LiScTiRuO6 [P21]
functional: DFT-r2SCAN
remark: doubtful: the cell and its end members may not have kept one structure
mixing energy relative to LiScTi2O6 and LiScRu2O6 in the Pmc21 structure: 3.519 meV per atom